First-principles data

- unsupported 2-cation-layer Hf0.5Zr0.5O2 (111) slab cleaved from the monoclinic P21/c phase, alternating Hf and Zr planes, in-plane lattice parameters relaxed, as-cut areas used, clean surfaces: one-shot HSE06 on r²SCAN+rVV10 orbitals and geometries (remark: not checked against measurements; the film left that phase as it relaxed, and what it became depends on the search; the k-mesh can miss a band edge) ionisation energy (mean of both faces) 8.52 eV, electron affinity (mean of both faces) 2.62 eV, computed band gap (counting any surface states) 5.90 eV
- freestanding (001)-oriented ZrO2 thin film 4 cation layers thick, cut from the ferroelectric orthorhombic Pca2_1 phase, polarization along c, 1 OH⁻ adsorbed on the positive surface and 1 H⁺ on the negative surface per 27 Å² cell: r²SCAN+rVV10 (remark: not checked against measurements; sensitive to the arrangement of H; the k-mesh can miss a band edge) ionisation energy (polarization's positive face) 6.36 eV, ionisation energy (polarization's negative face) 6.42 eV, electron affinity (polarization's positive face) 2.77 eV, electron affinity (polarization's negative face) 2.83 eV, computed band gap (counting any surface states) 3.59 eV
- freestanding (101)-oriented HfO2 thin film 8 cation layers thick, cut from the ferroelectric orthorhombic Pca2_1 phase, polar axis c, with 1 × (O²⁻ added on the positive face and O²⁻ taken off on the negative face) per 36 Å² cell: one-shot HSE06 on r²SCAN+rVV10 orbitals and geometries (remark: this method missed its lab check; the k-mesh can miss a band edge) ionisation energy (from the bulk band edge, polarization's positive face) 7.53 eV, ionisation energy (from the bulk band edge, polarization's negative face) 6.22 eV
- a free-standing (101) film of 6 cation layers cut from rutile (P42/mnm) TiO2, 2×1 cell, with 2 × (O replaced by NH) on each face per 50 Å² cell: r²SCAN+rVV10 (remark: the same calculation in HSE06 missed its lab check; sensitive to the arrangement of H; the k-mesh can miss a band edge) ionisation energy (from the bulk band edge, mean of both faces) 6.59 eV